{"compound": "MgNiRuGe (magnesium nickel ruthenium germanide)", "space_group": "#216", "method": "r2SCAN", "ε_1 at 633 nm": 0.16, "imaginary dielectric function ε_2(633 nm)": 19}
{"compound": "HgTc₂O₈ (mercury technetium oxide)", "space_group": "#164", "method": "r2SCAN+rVV10", "m_n* parallel to the (001) plane [m0]": 2.2, "c-axis electron effective mass [m0]": 39}
{"compound": "Rb₂NaTiCl₆ (rubidium sodium titanium chloride)", "space_group": "#12", "method": "r2SCAN+U+rVV10", "conduction-band effective mass [m0]": 10.00}
{"compound": "SrCuSbS3", "space_group": "P21/m", "method": "r2SCAN", "shortest Cu–S distance [Å]": 2.38, "shortest Sb–S distance [Å]": 2.74, "shortest Sr–S distance [Å]": 3.03}
{"compound": "Pd6PtAg", "space_group": "Fm-3m", "method": "r2SCAN", "plasma energy ħω_p [eV]": 5.73, "RMS Fermi velocity [×10⁵ m/s]": 3.64, "product of resistivity and mean free path [×10⁻¹⁶ Ω m²]": 6.61, "degree of transport spin polarisation [%]": -8}
{"compound": "Sr2CaIrO6", "space_group": "I4/m", "method": "r2SCAN shifted to the HSE06 gap", "calculated optical absorption onset relative to E_g [eV]": 0.35, "threshold energy for direct absorption of 10 per micrometer [eV]": 2.43, "α_dir(589 nm) [per μm]": 1.4, "ideal solar cell efficiency for a 0.5 μm thick absorber with direct absorption only [%]": 16.4}
{"compound": "intermetallic La₃Ni₄", "space_group": "#71", "method": "r2SCAN", "resistivity–mean free path product along the worst axis [×10⁻¹⁶ Ω m²]": 28.1}
{"compound": "NaCa2InCl8", "space_group": "P2/m", "method": "r2SCAN+rVV10", "DOS effective mass m_d* of the conduction band [m0]": 1.5, "effective density of states in the conduction band at 300 K [cm^-3]": 4.6e+19, "energy separation between the two lowest conduction bands [eV]": 2.21, "hole effective mass [m0]": 6.9, "m*_DOS,h [m0]": 7.0, "VB effective density of states at 300 K [cm^-3]": 4.7e+20}
{"compound": "HfIr5Al4", "space_group": "P4/mmm", "method": "r2SCAN", "average volume per atom [A^3/atom]": 14.2}
{"compound": "intermetallic Sc₂Cu₃Ag", "space_group": "#99", "method": "r2SCAN", "imaginary part of the dielectric constant due to interband transitions at 0.5 eV": 26, "imaginary part of the dielectric constant due to interband transitions at 0.75 eV": 12, "imaginary part of the dielectric constant due to interband transitions at 1 eV": 14, "imaginary part of the dielectric constant due to interband transitions at 1.25 eV": 21, "imaginary part of the dielectric constant due to interband transitions at 1.5 eV": 15, "imaginary part of the dielectric constant due to interband transitions at 2 eV": 16}
{"compound": "Dy5Au2Bi", "space_group": "I4/mcm", "method": "r2SCAN", "6p-projected electron count per Bi site in the occupied bands": 3.8, "normalized first moment of the occupied Bi 6p projected density of states about E_F [eV]": -2.93}
{"compound": "SrLaAuTe3", "space_group": "Pnma", "method": "r2SCAN+rVV10", "Bader partial charge averaged over Sr sites [e]": 1.50, "Bader partial charge averaged over La sites [e]": 1.73, "Bader partial charge averaged over Au sites [e]": -0.45, "Bader partial charge averaged over Te sites [e]": -0.93}